DFT results

Al₅As₂Bi₃ [R3m] was studied in hybrid DFT (HSE06), where its effective mass of electrons equals 0.05 mₑ.
Within MGGAC, KRbTeSe [P3m1] is found to have an effective mass of electrons of 0.29 mₑ.
Within hybrid DFT (HSE06), Zn4STe3 [P3m1] is found to have an effective mass of electrons of 0.17 mₑ.
Within r2SCAN+SOC, Tl₂MgGeS₄ [I4̄2m] is found to have an effective mass of electrons of 0.34 mₑ.
PbFCl-type LaSeF [P4/nmm] was studied in mBEEF, where its effective mass of electrons equals 0.56 mₑ.
Within DFT (LDA), BiSc₃S₂Te₄ [R3m] is found to have an effective mass of electrons of 0.59 mₑ.
KAgAl₂S₄ [I4̄2m] was studied in DFT (LDA), where its effective mass of electrons equals 0.27 mₑ.
CuGa₂AsS₂ [I4̄m2] was studied in DFT (r2SCAN), where its effective mass of electrons equals 0.10 mₑ.
Within r2SCAN+SOC, SrLiSb [P6̄m2] is found to have an effective mass of electrons of 0.61 mₑ.
CuBiO₄ [I4̄] was studied in LAK, where its effective mass of electrons equals 0.55 mₑ.
Mg₄P₂O [I4/mmm] was studied in DFT-PBEsol, where its effective mass of electrons equals 0.31 mₑ.
Within TASK, Ga₂AlBSb₄ [P4̄2m] is found to have an effective mass of electrons of 0.18 mₑ.